Simulation summary

When NaLi2Nb3O6 [Cm] is calculated with HSE06 hybrid DFT (remark: doubtful: it includes the strain energy of another functional's geometry), the ΔH_mix relative to LiNbO2 (R3m) and NaNbO2 (R3m) is 23.47 meV per atom.